LDA run on intermetallic YPd2Bi (space group Pm-3m) (remark: doubtful: it includes the strain energy of another functional's geometry) finished: ΔHf = -0.65 eV/atom